Computed values

At the rev-vdW-DF2 level, an ordered monolayer of the phosphonic acid C12H11O3P (R-PO(OH)2 → RPO3H* + ½ H2, R = biphenyl-4-yl) on pristine (111) facet of Pt (4.28 molecules/nm², 2 per cell) (remark: not checked against measurements) shows a ΔE$_{rxn}$ per molecule (vs uncoated surface + gas, negative if favourable) of -1.47 eV, a ΔE$_{rxn}$ per unit area (vs uncoated surface + gas, negative if exothermic) of -6.3 eV/nm² and a substrate work function before coating of 5.99 eV.
According to r2SCAN+rVV10, a free-standing (110) film of 6 cation layers cut from rutile (P42/mnm) TiO2 (2×1 cell, bare, doped with 2 Nd for Ti and 1 O vacancy per 38 Å² cell, dopants in the middle layers) (remark: not checked against measurements) has a mean change on doping in the bond vectors of cation layer 1, counted from the surface, mean of both faces of 0.02 Å, a mean change on doping in the bond vectors of cation layer 2, counted from the surface, mean of both faces of 0.09 Å and a mean change on doping in the bond vectors of cation layer 3, counted from the surface, mean of both faces of 0.80 Å.
According to r2SCAN+rVV10, a C atom (in C12H31GaN3; bonded to 2 H, N and C; C-N 1.49 Å, C-C 1.51 Å; one of 2 alike) of reacted Ga(NEt2)3 (turned into C12H31GaN3 (with H from the slab, on O)) on α-cristobalite SiO2(101) with 4.9 single silanols per nm² (coverage 0.61 per nm²) (remark: other products may be lower) has an internuclear distance of the carbon-hydrogen bond of 1.09 Å and a height above the topmost non-hydrogen atom of the adsorbate-free surface of 2.5 Å.
According to HISS, a Ge dangling bond back-bonded to three Ge atoms near the SiO$_{2}$/Ge(001) interface (1.1 Å into the Ge from interface 2, total charge 0, reaction: Ge-H → bare Ge + H in a nearby bond) (remark: one path at one site in one model; not checked against measurements) has a ΔE‡ (forward) of 2.29 eV.
At the rev-vdW-DF2 level, an ordered monolayer of the amine C6H7N (R-NH2 → RNH2*, R = phenyl) on pristine (110) facet of Ta (4.35 molecules/nm², 2 per cell) (remark: this kind of calculation missed its lab check; such changes were mostly too negative; not every molecule is bonded to the surface; a ring has leant over, and binds through its carbons) shows a work function shift relative to the uncoated surface of -1.74 eV.
At the optB88-vdW//rev-vdW-DF2 level, fluorine transfer from adsorbed HfF$_{3}$ to the Si-terminated HfSi(210) surface (b < c < a setting) to form adsorbed HfF$_{2}$ (remark: this method puts whole depositions too far uphill) shows a reaction energy for separately adsorbed reactants and products of 0.70 eV.
At the r2SCAN level, an O atom (bonded to 3 In and 1 Zn; 3.21 Å from the defect) at an O vacancy (charge +2; the missing O was bonded to 1 In and 3 Zn; nearest metals Zn at 2.2 Å, In at 2.3 Å, Zn at 2.3 Å, Zn at 2.9 Å and Zn at 3.7 Å) in amorphous multicomponent oxide with In, Ga and Zn cations in a mole ratio of 5:1:6 (remark: not checked against measurements; a learned potential made the glass; includes a lasting rearrangement of the glass; without the cell's charged background, about 0.2 eV higher per unit of positive charge; with the core hole its sign may differ) shows an O 1s binding energy shift in the initial-state approximation, relative to the O mean in the pristine film of 0.33 eV and an initial-state chemical shift of the O 1s XPS binding energy from the same atom's defect-free value of 0.07 eV.
According to r2SCAN, Co_Si at the coincidence interface of tetragonal WSi$_{2}$(110) with 3C-SiC(111) terminated by Si (areal solute density 1/0.71 nm⁻², commensurate 4:9 surface cells, θ = 0.2°, ε(SiC) = -1.7%, -2.5%) (remark: not checked against measurements; an idealized interface, with no sites tried inside the SiC; may not be fully relaxed) has a minimum segregation energy over all sites, relative to a substitutional site in bulk WSi$_{2}$ (negative if bound) of -1.19 eV.
At the HSE06-D3(BJ) on r2SCAN+rVV10 geometries level, one Si atom on free-standing graphene with a four-atom hole (one C and its three neighbours) (remark: barely checked against measurements) shows an E$_{b}$ (most stable site, vs. free atom, positive when bound) of 4.48 eV and a relative stability vs an adatom on the pristine sheet at the deepest site (negative = more stable) of -3.95 eV.
At the r2SCAN+rVV10 level, single Zr atom on freestanding GaSe monolayer with one Se vacancy in the top Se layer (remark: not checked against measurements; a trap on the path costs more to leave; from below, a trap on the path costs more to leave; assumes that the spin changes freely) shows a permeation barrier through the sheet from the upper side, relative to the adsorption site where the atom lands of 2.17 eV and a bottom-to-top penetration barrier (E$_{b}$) from the as-landed adsorbed state of 0.21 eV.
According to ωB97X-V, the transition state of the gas-phase silylation Ni(dmap)2 + SiH2Cl2 → Ni(SiHCl2)(dmap) + Hdmap (triplet path, step 1 of 2; Hdmap: 1-dimethylamino-2-propanol, dmap: 1-dimethylamino-2-propoxide) has an imaginary frequency ν‡ (absolute value) of 1029 cm^-1, a bond length d_Ni–Cl of the additional bond between the two reacting species of 2.67 Å, a MBO(Ni–Cl) for the additional bond between reactants 1 and 2 of 0.27, a sum of Hirshfeld atomic charges Σq over the fragment from reactant 1 of 0.16 e and a net unpaired spin population on the atoms from the first reactant of 1.98.
According to r2SCAN+rVV10, the reaction OH(surface) + 1/2 F2(g) → F(surface) + 1/2 O2(g) + 1/2 H2(g) on (10$\bar{1}$0) surface of GaN, capped with one OH per top-layer Ga and one H per top-layer N, in which 6.1 OH per nm² have been replaced by F (0.99 nm² surface cell) (remark: not checked against measurements) has a mean energy of reaction for building up this coverage from zero of -0.59 eV.